First-principles data

When the aqueous [Sn(C6H4O2)(OH)4]²⁻ ion (octahedral, singlet, ligand bound by 2 phenolic O; ligand, in any protonation state: catecholate) is calculated with B3LYP-D4/C-PCM with no outer waters, the shortest bond length from Sn to the ligand's phenolic O is 2.128 Å, the longest bond length from Sn to the ligand's phenolic O is 2.136 Å, the shortest bond distance r(Sn–OH) is 2.064 Å and the longest Sn–OH bond length is 2.087 Å.